monoclinic InCu7O4 [C2/m, no. 12]; optB88-vdW; hole effective mass (harmonic mean over directions): 1.339 m_0
WHf3O8 [Cmmm]; r²SCAN (remark: doubtful: it includes the strain energy of another functional's geometry); formation energy per atom: -3.28 eV atom⁻¹
triclinic YSc2AlN4 [P1, no. 1], P1-ordered, unlike-pair fraction 58%; PET-OMAD-S (machine-learned potential); bulk modulus B: 173 GPa
In2Ga2P3As [R3m], +3% biaxial strain in the (0001) plane; PET-OMat-S+D3(BJ) (machine-learned potential); E_strained − E_unstrained: 16.99 meV/atom; ⟨σ_∥⟩ (tension positive): 3.720 GPa